First-principles data

| compound | symmetry | functional | result |
|---|---|---|---|
| Mg₈Ni₄B (magnesium nickel boride) | #227 | r2SCAN | mean Bader basin volume (Mg) 7.4 Å³; mean Bader basin volume (Ni) 34.8 Å³; mean Bader basin volume (B) 10.6 Å³ |
| SrPt2Be2 | Fddd | r2SCAN | mean Bader basin volume (Sr) 18.1 Å³; mean Bader basin volume (Pt) 31.6 Å³; mean Bader basin volume (Be) 2.9 Å³ |
| KGe₃TaO₉ | #188 | r2SCAN | mean Bader basin volume (K) 22.1 Å³; mean Bader basin volume (Ge) 7.9 Å³; mean Bader basin volume (Ta) 8.9 Å³; mean Bader basin volume (O) 16.9 Å³ |
| CrRh₃Se₄ (chromium rhodium selenide) | #215 | r2SCAN | mean Bader basin volume (Cr) 10.5 Å³; mean Bader basin volume (Rh) 20.1 Å³; mean Bader basin volume (Se) 26.0 Å³ |
| intermetallic Y₃Mg₃PdAg₂ | #189 | r2SCAN | mean Bader basin volume (Y) 18.3 Å³; mean Bader basin volume (Mg) 9.0 Å³; mean Bader basin volume (Pd) 44.7 Å³; mean Bader basin volume (Ag) 40.0 Å³ |
| Ni3TiSn2(PO4)6 | R3 | r²SCAN+U | mean Bader basin volume (Ni) 8.8 Å³; mean Bader basin volume (Ti) 7.0 Å³; mean Bader basin volume (Sn) 11.0 Å³; mean Bader basin volume (P) 2.9 Å³; mean Bader basin volume (O) 14.9 Å³ |
| SrRhAgGe (strontium rhodium silver germanide) | #129 | r2SCAN | mean Bader basin volume (Sr) 20.0 Å³; mean Bader basin volume (Rh) 19.1 Å³; mean Bader basin volume (Ag) 28.9 Å³; mean Bader basin volume (Ge) 23.4 Å³ |
| K₃Ce₂ThSe₆ (potassium cerium thorium selenide) | #12 | r²SCAN+rVV10 | mean Bader basin volume (K) 21.4 Å³; mean Bader basin volume (Ce) 22.3 Å³; mean Bader basin volume (Th) 22.8 Å³; mean Bader basin volume (Se) 39.6 Å³ |
| intermetallic Zr₃Pd₃ZnIn₂ | #38 | r2SCAN | mean Bader basin volume (Zr) 15.0 Å³; mean Bader basin volume (Pd) 22.2 Å³; mean Bader basin volume (Zn) 15.6 Å³; mean Bader basin volume (In) 20.7 Å³ |
| intermetallic Fe₅Co₃ | #123 | r2SCAN | mean Bader basin volume (Fe) 11.1 Å³; mean Bader basin volume (Co) 11.9 Å³ |
| TlHgScF₆ (thallium mercury scandium fluoride) | #149 | r2SCAN | mean Bader basin volume (Tl) 32.2 Å³; mean Bader basin volume (Hg) 19.5 Å³; mean Bader basin volume (Sc) 8.2 Å³; mean Bader basin volume (F) 17.1 Å³ |
| C19H15OP | P-1 | r²SCAN+rVV10 | mean Bader basin volume (C) 11.4 Å³; mean Bader basin volume (H) 6.6 Å³; mean Bader basin volume (P) 17.3 Å³; mean Bader basin volume (O) 18.0 Å³ |
| C₁₄H₁₄AgClN₄O₆ | #15 | r²SCAN+rVV10 | mean Bader basin volume (Ag) 19.5 Å³; mean Bader basin volume (C) 8.9 Å³; mean Bader basin volume (O) 16.6 Å³; mean Bader basin volume (N) 13.5 Å³; mean Bader basin volume (H) 5.0 Å³; mean Bader basin volume (Cl) 5.3 Å³ |
| SrLaCuGaO5 | Cm | r²SCAN+U | mean Bader basin volume (Sr) 16.0 Å³; mean Bader basin volume (La) 18.5 Å³; mean Bader basin volume (Cu) 8.9 Å³; mean Bader basin volume (Ga) 9.4 Å³; mean Bader basin volume (O) 13.9 Å³ |
| Fr₄Np₃Si₄O₁₇ | #12 | r²SCAN+U | mean Bader basin volume (Fr) 39.0 Å³; mean Bader basin volume (Np) 15.9 Å³; mean Bader basin volume (Si) 2.8 Å³; mean Bader basin volume (O) 16.9 Å³ |
| intermetallic V₅Ir₄Pt | #123 | r2SCAN | mean Bader basin volume (V) 9.3 Å³; mean Bader basin volume (Ir) 18.1 Å³; mean Bader basin volume (Pt) 18.8 Å³ |
| C₄H₅IN₄O₂ | #2 | r²SCAN+rVV10 | mean Bader basin volume (C) 8.8 Å³; mean Bader basin volume (H) 6.3 Å³; mean Bader basin volume (O) 15.8 Å³; mean Bader basin volume (N) 10.6 Å³; mean Bader basin volume (I) 42.0 Å³ |
| La₂Zn₃Ge₆ (lanthanum zinc germanide) | #63 | r2SCAN | mean Bader basin volume (La) 22.1 Å³; mean Bader basin volume (Zn) 15.4 Å³; mean Bader basin volume (Ge) 22.3 Å³ |
| intermetallic RuRh₂In₄ | #139 | r2SCAN | mean Bader basin volume (Ru) 19.3 Å³; mean Bader basin volume (Rh) 19.3 Å³; mean Bader basin volume (In) 17.7 Å³ |
| intermetallic La₂RhAu₃Sn₄ | #115 | r2SCAN | mean Bader basin volume (La) 24.1 Å³; mean Bader basin volume (Rh) 22.4 Å³; mean Bader basin volume (Au) 26.4 Å³; mean Bader basin volume (Sn) 22.3 Å³ |
| C₁₇H₂₁NO | #2 | r²SCAN+rVV10 | mean Bader basin volume (C) 8.7 Å³; mean Bader basin volume (H) 6.5 Å³; mean Bader basin volume (O) 17.2 Å³; mean Bader basin volume (N) 10.9 Å³ |
| Cs₃AsSe₄ | #62 | r²SCAN+rVV10 | mean Bader basin volume (Cs) 39.2 Å³; mean Bader basin volume (As) 17.5 Å³; mean Bader basin volume (Se) 41.2 Å³ |
| intermetallic Y₄Ru₂Au | #166 | r2SCAN | mean Bader basin volume (Y) 16.9 Å³; mean Bader basin volume (Ru) 33.3 Å³; mean Bader basin volume (Au) 26.8 Å³ |
| Ta₆CN | #163 | r2SCAN | mean Bader basin volume (Ta) 16.5 Å³; mean Bader basin volume (C) 10.8 Å³; mean Bader basin volume (N) 9.6 Å³ |
| RbMnSn₂Br₈ (rubidium manganese tin bromide) | #2 | r²SCAN+U+rVV10 | mean Bader basin volume (Rb) 29.5 Å³; mean Bader basin volume (Mn) 11.7 Å³; mean Bader basin volume (Sn) 26.1 Å³; mean Bader basin volume (Br) 36.8 Å³ |
| C₁₉H₁₅ClN₂O | #2 | r²SCAN+rVV10 | mean Bader basin volume (C) 10.3 Å³; mean Bader basin volume (H) 6.4 Å³; mean Bader basin volume (O) 13.7 Å³; mean Bader basin volume (N) 12.6 Å³; mean Bader basin volume (Cl) 30.8 Å³ |
| Ba₃Ga₂Sb₄ (barium gallium antimonide) | #12 | r²SCAN+rVV10 | mean Bader basin volume (Ba) 29.9 Å³; mean Bader basin volume (Ga) 21.9 Å³; mean Bader basin volume (Sb) 43.9 Å³ |
| intermetallic La₆MgCo₂ | #12 | r2SCAN | mean Bader basin volume (La) 29.9 Å³; mean Bader basin volume (Mg) 37.1 Å³; mean Bader basin volume (Co) 22.4 Å³ |
| intermetallic La₃Co₂Cu | #14 | r2SCAN | mean Bader basin volume (La) 25.1 Å³; mean Bader basin volume (Co) 20.2 Å³; mean Bader basin volume (Cu) 22.6 Å³ |
| Ti₂CoIr₂CuAl₂ | #115 | r2SCAN | mean Bader basin volume (Ti) 9.0 Å³; mean Bader basin volume (Co) 14.2 Å³; mean Bader basin volume (Ir) 26.0 Å³; mean Bader basin volume (Cu) 13.9 Å³; mean Bader basin volume (Al) 5.8 Å³ |
| CsNiH₃ (cesium nickel hydride) | #194 | r2SCAN | mean Bader basin volume (Cs) 38.0 Å³; mean Bader basin volume (Ni) 12.7 Å³; mean Bader basin volume (H) 8.9 Å³ |
| Sn4Se3S | P2/c | r²SCAN+rVV10 | mean Bader basin volume (Sn) 23.3 Å³; mean Bader basin volume (Se) 29.9 Å³; mean Bader basin volume (S) 27.0 Å³ |